Calculated properties

r2SCAN ΔSCF on r2SCAN+rVV10 geometries predicts that a C atom (bonded to 3 H and N; one of 10 alike) of intact adsorbed Ta(NMe2)5 on dried a-SiO2 slab with a free OH coverage of 1.4 nm⁻² and strained Si exposed at the surface (coverage 0.69 per nm²) (remark: not checked against measurements; one small patch, and a learned potential made the glass; the surface is metastable, as it has a lower form; at best metastable, as a reacted form is lower) has a ΔEb C 1s relative to C bonded to 3 H and N in PDMAT vapor of 1.04 eV, an initial-state part of the C 1s shift (relative to C bonded to 3 H and N in gaseous Ta(NMe2)5) of 1.70 eV and a final-state (screening) part of the C 1s shift (relative to C bonded to 3 H and N in gaseous Ta(NMe2)5) of -0.66 eV. r²SCAN gives Pca21-phase Hf0.5Zr0.5O2 with strontium on 3.12% of its cation sites, 1.56% of its O sites vacant to compensate and a further 1.56% vacant without compensation (stress-free, one quasi-random Zr16Hf15SrO62 cell, uniform polarization reversal with the polar and spacer layers swapping roles) (remark: not checked against measurements) a polarization reversal barrier of 50.9 meV per formula unit, an energy of the polarization-reversed state with respect to the starting state, for a fixed dopant arrangement of 21.7 meV per formula unit and a half of the polarisation reversal 2P_s along the c-axis of 46.0 μC cm⁻². ωB97M-V//ωB97X-D3(BJ) gives the gas-phase ion-pair formation e⁻ + SeMe(tBu) → SeMe⁻ + tBu⁺ + e⁻ (remark: not checked against measurements) a thermodynamic threshold energy at 0 K of 7.39 eV. HSE06 predicts that substitutional bismuth adjacent to interstitial nitrogen in Si-I (charge +1, spin 1/2, about Cs symmetry, nucleus: Si with 3 Si at 2.34 Å and 1 Bi at 2.71 Å, 6.0 Å from the atom with the most spin) (remark: sensitive to the k-mesh; the isotropic part lacks core polarization) has an A_iso(²⁹Si) of -70.2 MHz and a ²⁹Si anisotropic HFCC A_aniso (A∥ = A_iso + 2A_aniso) of -20.9 MHz. RPBE on r2SCAN+rVV10 geometries predicts that single Ca atom on freestanding 1T-TiS2 monolayer with two S vacancies at nearest sites on opposite faces (remark: not checked against measurements; the empty opening is metastable; the highest hop lies on one face, not in the crossing; assumes that the spin changes freely) has a penetration barrier through the sheet from the landing site of 1.35 eV. HSE06 predicts that boron substituting for silicon adjacent to vanadium substituting for silicon in 4H-SiC (in its lowest form at each charge) (remark: the pair may not be bound; not checked against measurements) has a (2−/−) defect level above the top of the valence band of 2.48 eV, a d(ET − EV)/dp, -1/-2 level of 17 meV/GPa and a pressure coefficient of the (-1/-2) transition level relative to the conduction band, as depth below the CBM of -15 meV/GPa. HSE06 (relaxed in HSE06) gives F_O in amorphous Ga-Zn oxide (Ga:Zn = 5:1) (mean over sites) (remark: a learned potential made the glass; not checked against measurements) a (−/+) defect level below the bottom of the conduction band of -0.04 eV. BEEF-vdW on rev-vdW-DF2 geometries gives an ordered monolayer of the phosphonic acid C11H23O3P (R-PO(OH)2 → RPO3H* + ½ H2, R = undec-10-enyl) on bare Au(111) (remark: not checked against measurements; without the herringbone reconstruction; a small difference, which magnifies errors) a differential reaction energy per molecule from 3.43 to 3.92 molecules/nm² (negative = favorable) of 0.1 eV and a differential reaction energy per molecule from 3.92 to 4.58 molecules/nm² (negative = favorable) of -0.8 eV. binary-encounter-Bethe (BEB) theory on Hartree-Fock orbitals with an ωB97M-V threshold predicts that gaseous HF (name: hydrogen fluoride) (remark: this method missed its lab check) has a peak total electron-impact ionisation cross-section of 1.69 Å². PBE0-D3(BJ)/SMD//B3LYP-D4 with no outer waters gives the formation of [Cr(C2H5O7P2)(OH)(H2O)3]⁻ and 2 H2O from aqueous [Cr(H2O)6]³⁺ and C2H4O7P2⁴⁻ (ligand, in any protonation state: 1-hydroxyethane-1,1-diphosphonate) (remark: the same calculation in ωB97M-V/SMD missed its lab check; the method's mean absolute error on like measurements is 10.0 log units) a log K for binding at 25 °C of 55.0. r2SCAN+rVV10 gives a Cl atom (bonded to 3 Co of the surface; one of 2 alike) of the adsorbed product of the step SiH2Cl* → SiH2* + Cl* (earlier: SiH2Cl2 dissociates at its bond to Cl) on bare Co(0001) surface (coverage 1.19 per nm²) (remark: the product may have lower forms) a distance from Cl to the nearest surface Co atom of 2.30 Å, a maximum Cl–Co bond distance to the substrate of 2.38 Å and a z − z(top heavy atom of the adsorbate-free surface) of 1.9 Å. CCSD(T)//ωB97X-D3(BJ) predicts that the gas-phase dissociative ionization e⁻ + YEt2(OH) → YEt2 + OH⁺ + 2 e⁻ (remark: not checked against measurements) has a thermodynamic threshold energy at 0 K of 18.54 eV. HSE06 on r2SCAN geometries predicts that Sb-site Si at the 90° Ga-core Shockley partial in cubic GaSb in F-43m (Burgers vector 1/6⟨112⟩, line along ⟨110⟩, glide plane (111), core structure: glide set, with the double-period reconstruction, one defect per 17.3 Å of line) (remark: the same calculation in r2SCAN missed its lab check in Si; only the best place tried, as it's hardly bound or is repelled; includes the potential of a charged line, which depends on the cell; an electronic state is unsure) has a segregation energy to the dislocation for charge state -1, sign chosen so that positive means attraction of -0.24 eV. RPBE on rescaled r2SCAN geometries predicts that one F atom captured by the V monovacancy in trigonal V2N in P-31m (F next to 3 V and 1 N, including the vacancy's formation, F taken from F2 gas, removed V referred to the pure element) (remark: not checked against measurements) has a solution energy E_sol excluding zero-point energy of 0.59 eV and an energy of solution corrected for zero-point vibrations using r2SCAN frequencies of 0.62 eV. PBEsol ΔSCF on r2SCAN+rVV10 geometries predicts that a C atom (in C2H7O3Sn; bonded to 3 H and O; one of 2 alike) of the adsorbed product of the step O-Sn(OMe)3* + H2O → O-Sn(OH)(OMe)2* + MeOH (earlier: Sn(OMe)4 monomer binds at O-H and loses OMe as MeOH) on amorphous InGaZnO4 with 6.9 OH per nm² (coverage 0.86 per nm²) (remark: its lab check passed, but had no case like this; one small patch, and a learned potential made the glass; the surface is metastable, as it has a lower form; the product may have lower forms) has a C 1s binding energy (referenced to the vacuum level of the adsorbate-free surface, calibrated to one measured line) of 290.82 eV. RPBE//rev-vdW-DF2 predicts that the reaction SiI3OCH(CH3)2* → SiI2OCH(CH3)2* + I* on Si/Ti-terminated C54-TiSi2(131) (axes a < b < c) (remark: an adsorbate has partly split; it probably has a faster way to split) has a reaction barrier measured from the adsorbed reactant of 0.01 eV. RPBE//rev-vdW-DF2 gives the reaction Cu(dmap)2* → Cu(dmap)* + dmap* on Al-terminated θ-CuAl2(001) precovered with 10.9 O per nm² (1.83 nm² cell, dmap: 1-dimethylamino-2-propoxide) (remark: the surface itself rearranges; the layer rearranges into a higher form than its reference, and a lower one may exist; an adsorbed state may be short-lived; it may split as it lands; the layer has a lower arrangement that the search missed) a reaction barrier measured from the adsorbed reactant of 0.75 eV. r²SCAN gives an O atom (bonded to 3 Ga; 2.78 Å from the defect) at an O vacancy (charge 0; the missing O was bonded to 3 Ga; nearest metals Ga at 1.4 Å, Ga at 1.7 Å, Ga at 2.3 Å, Ga at 3.3 Å and Ga at 3.4 Å) in glassy Ga2O3 (remark: such values missed their lab check; a learned potential made the glass; includes a lasting rearrangement of the glass) a C_Q(¹⁷O) of 5.34 MHz and an asymmetry parameter of the nuclear quadrupole interaction of 0.28. PBEsol on HSE06 geometries predicts that manganese substituting for gallium adjacent to scandium substituting for gallium in hexagonal GaN (charge +1, spin 3/2, about Cs symmetry, nucleus: Ga with 4 N at 1.92 to 1.97 Å, 3.24 Å from the atom with the most spin, mean of 2 alike) (remark: the isotropic part lacks core polarization) has an A_iso(⁶⁹Ga) of 22.2 MHz and a ⁶⁹Ga anisotropic hyperfine parameter b (A∥ = a + 2b) of 2.08 MHz. r2SCAN+rVV10 gives Co-doped rocksalt ZnO with 8.33% of the cation sites substituted (stress-free, one quasi-random Zn44Co4O48 cell) an average Bader charge of Zn of 1.34 e, an average Bader charge of Co of 1.32 e and an average Bader charge of O of -1.34 e. r2SCAN on HSE06 geometries predicts that strontium substituting for hafnium adjacent to yttrium substituting for hafnium in ordered Hf0.5Zr0.5O2 in Pc (polar orthorhombic phase, Hf and Zr in alternate (001) planes, charge 0, spin 1/2, about C1 symmetry, nucleus: O with 2 Zr at 2.11 to 2.13 Å, 1 O at 2.30 Å and 1 Sr at 2.45 Å, with the most spin) (remark: a lower, rearranged state exists; in a test radical the isotropic part was over 25% off the all-electron value) has a ¹⁷O hyperfine coupling (Axx + Ayy + Azz)/3 of -84.7 MHz and a uniaxial hyperfine constant b of the oxygen-17 nucleus (A∥ = a + 2b) of -96.8 MHz. r2SCAN ΔSCF gives the nearest metal to an H on metal at an O vacancy holding two H (charge +2) in amorphous In-Ga-Zn-O (In:Ga:Zn = 1:3:6) (remark: not checked against measurements; a learned potential made the glass; without the cell's charged background, about 0.2 eV higher per unit of positive charge; some sites aren't minima in HSE06; some sites include a lasting rearrangement of the glass) a Ga 2p core-level shift (CLS) averaged over 6 Ga sites and referenced to the mean Ga binding energy in the defect-free film of 0.40 eV, a lowest Ga 2p binding energy shift among 6 Ga sites with respect to the Ga average in the defect-free film of 0.13 eV and a ΔBE(Ga 2p) relative to the Ga mean in the defect-free film (max of 6 Ga sites) of 0.67 eV. PBEsol on r2SCAN geometries predicts that Mo migration by the vacancy mechanism in Al in Fm-3m (on Al's site, paired with a vacancy of Al) (remark: not checked against measurements) has a migration energy for three-dimensional diffusion of 2.22 eV, an energy of the highest solute–vacancy exchange transition state above the lowest-energy solute–vacancy pair of 2.22 eV and a solute–vacancy binding energy (positive = attractive) of -0.05 eV. PBE0-D3(BJ)/SMD//B3LYP-D4 gives the aqueous cleavage of the Ge-Ge bond of GeH2-Ge on an edge of a ten-atom cage cut from germanium and capped with H, as on a (100) face (a cluster model of germanium) by HF2⁻ (3 further explicit waters, etchant at 1 mol/L, direct path with no adduct) (remark: this method missed its lab check) a complexation free energy at 25 °C (reactant complex minus separated reactants) of 25.1 kJ/mol, a Gibbs free energy of the intermediate (bond cleaved, new group on the central atom) relative to the separated reactants at 25 °C of 131.9 kJ/mol, a Gibbs free energy change from the isolated reactants to the second transition state (hydrogen transfer) at 25 °C of 140.8 kJ/mol and a product-complex free energy at 25 °C, referenced to the free reactants of 62.9 kJ/mol. HSE06-D3(BJ)//r2SCAN+rVV10 gives the etch reaction CdF2(s) + HNMe2(g) → CdF(NMe2)(g) + HF(g) of bulk solid CdF2 in Fm-3m (remark: only r2SCAN+rVV10 has a lab check's verdict) an overall reaction energy, normalized per atom removed of 3.49 eV. r2SCAN+rVV10 gives one Ar atom in amorphous SiOₓ with x = 1.5 (modelled as Si44O66) (at one cell's bottleneck, in a ring of 10 Si and 9 O atoms, centred 2.53 Å from the nearest atom of the undisturbed glass, closest contact Ar to O 2.73 Å, at the transition state) (remark: the glass is a bond-switching model) a Bader effective charge of argon of 0.00 e, a displacement of the most displaced atom of the amorphous host of 0.22 Å and an energy cost of deforming the glass of 0.16 eV. transition-state theory with Eckart tunneling on CCSD(T)//ωB97X-D3(BJ) gives the gas-phase protolysis SiHCl3 + HBr → SiBrCl3 + H2 (remark: the same calculation in ωB97M-V missed its lab check on rates; its basis overbinds saddles with such heavy atoms, so the barrier is probably too low) a log₁₀ of the second-order rate constant (cm³ molecule⁻¹ s⁻¹) in the infinite-pressure limit at 100 °C of -39.2, a log₁₀ of the second-order rate constant (cm³ molecule⁻¹ s⁻¹) in the infinite-pressure limit at 200 °C of -33.7, a log₁₀ of the second-order rate constant (cm³ molecule⁻¹ s⁻¹) in the infinite-pressure limit at 300 °C of -30.1 and a log₁₀ of the second-order rate constant (cm³ molecule⁻¹ s⁻¹) in the infinite-pressure limit at 400 °C of -27.5. rev-vdW-DF2 gives the reaction Ti(N(CH3)2)2Cl2(g) + (CH3)3CNH2(g) → TiN(s) + 1/2 CH3CH(CH3)CH3(g) + 1/2 CH3C(CH2)CH3(g) + HN(CH3)2(g) + CH3NCH2(g) + 2 HCl(g) (remark: this method missed its lab check, putting depositions too far uphill) an E_elec(products) − E_elec(reactants) of 1.98 eV, a Gibbs free energy of reaction at 200 °C and 1 bar partial pressure of each gas of -0.29 eV, a Gibbs free energy of reaction at 300 °C and 1 bar partial pressure of each gas of -0.69 eV and a Gibbs free energy of reaction at 400 °C and 1 bar partial pressure of each gas of -1.08 eV. r2SCAN+rVV10 gives the reaction Si-O + HBr → Si-Br + H-O of one molecule with one Si-O bond in Hf2Si2O5N2 with an amorphous structure (lowest found in a search over such bonds) (remark: this method missed its lab check on reaction energies; a learned potential made the glass; the search is unsure in glasses with a metal; the attacked bond doesn't fully break) a ΔrE relative to the infinitely separated molecule and glass, negative if exoergic of -0.01 eV. PBE0-D3(BJ)//ωB97X-D3(BJ) gives the reactant complex of the gas-phase oxygen transfer Rh(hfac)(CO) + N2O → RhO(hfac)(CO) + N2 (singlet; hfac: hexafluoroacetylacetonate) (remark: not checked against measurements) a 298 K enthalpy referenced to the isolated reactants of -106.7 kJ/mol. HSE06 predicts that a Ge dangling bond (backed by three O) with added OH near the interface of GeO2 on Ge(001) (3.6 Å into the amorphous GeO2 from interface 2) (remark: one site in one model; a nearby site is lower; a lower state of another sort isn't counted; the site was built around H, so may be tight; a lower structure may be missing; not checked against measurements) has an EB vs. free OH radical, positive if bound, constant charge 0 of 4.29 eV and an OH-radical binding energy, positive if bound, Fermi level at the gap center of Ge of 4.29 eV. ωB97X-D3(BJ) predicts that the entrance-channel complex of the gas-phase SiF3CH3 + Al(CH3)3 → SiF2(CH3)2 + Al(CH3)2F exchange reaction (singlet) has a d(Si–F) for the bond broken by the reaction of 1.62 Å, a Si-F MBO (bond broken on reaction) of 0.98, a d(Al–C) for the bond broken by the reaction of 1.97 Å, an Al-C MBO (bond broken on reaction) of 1.02, a d(Si–C) for the bond formed by the reaction of 3.61 Å and a MBO(Si–C) for the bond formed during the reaction of 0.02.